## GeSiN2O (Cc, No. 9), +3% biaxial strain in the (010) plane
PBEsol results
hole mass (harmonic mean over directions): 3.175 m_e
mean in-plane stress, positive in tension: 8.015 GPa

## Hf3GeO8 (P-43m, No. 215), -2% biaxial strain in the (111) plane
PBE results
remark: doubtful
hole mass (harmonic mean over directions): 2.646 m_e

## Hf2ZrSi3N8 (P1, No. 1)
r²SCAN+D3(BJ)-ATM results
hole mass (harmonic mean over directions): 1.615 m_e

## ordered Zr0.8Hf0.2O2 (Immm, No. 71)
PBEsol results
remark: doubtful
hole mass (harmonic mean over directions): 0.703 m_e

## Ga3AlAs4 (Pmm2), +2% biaxial strain in the (100) plane, other dimensions held
PBEsol results
hole mass (harmonic mean over directions): 0.072 m_e
energy relative to the unstrained cell: 8.943 meV/atom
mean in-plane stress, positive in tension: 3.146 GPa

## ordered InCl0.5Br0.5 (Amm2, No. 38)
r2SCAN results
hole mass (harmonic mean over directions): 0.269 m_e

## 4H-SiC (P63mc), -3.6% biaxial strain in the (0001) plane
r2SCAN results
hole mass (harmonic mean over directions): 0.698 m_e
expt.: unstrained SiC (4H, P63mc): hole mass = 1 m_e (density-of-states)

## Li7TaO6 (R3, No. 146), +4.5% uniaxial strain along [0001]
AM05 results
remark: doubtful
hole mass (harmonic mean over directions): 1.354 m_e